Calculations on SrPbTi<sub>2</sub>O<sub>6</sub> (space group Pmm2, #25) with PBEsol0 yield a calculated minimum direct band gap of 4.182 eV.

Calculations on MgZn<sub>4</sub>Te<sub>5</sub> (space group R3m, #160) with r2SCAN+D3(BJ) yield a calculated minimum direct band gap of 1.919 eV.